DFT results

[MACE-MPA-0 (machine-learned potential)] Gd4MnFe3Si4 [I-42m]: bulk modulus = 83 GPa
[HSE06 hybrid DFT] TiWNiCu [P4mm] (remark: doubtful): bulk modulus = 186 GPa
[vdW-DF2] CaSnS2 [P4/mmm]: bulk modulus = 51 GPa
[DFT (PBEsol)] Yb2Ni4As3P [Amm2] (remark: doubtful: it relaxed to a cell whose proportions differ from the given one's by over 8%): bulk modulus = 120 GPa